We ran r2SCAN on C on Si's site next to interstitial F in diamond cubic Si (Fd-3m) (charge -1, Cs but nearly C2v symmetry, local vibrational mode: the highest of 3) and found that its proportion of the vibrational mode's kinetic energy localised on the carbon of the defect is 0.85, its proportion of the vibrational mode's kinetic energy localised on the fluorine of the defect is 0.06, its greater of the fractional contributions to the mode kinetic energy from the 2 Si neighbours 1.97 Å away from the C of the defect is 0.04, its fraction of the mode's kinetic energy on a Si atom 1.97 Å from the defect's C atom (smaller fraction of 2 such atoms) is 0.04 and its vibration angle of the defect's C atom from a ⟨100⟩ direction is 1 °.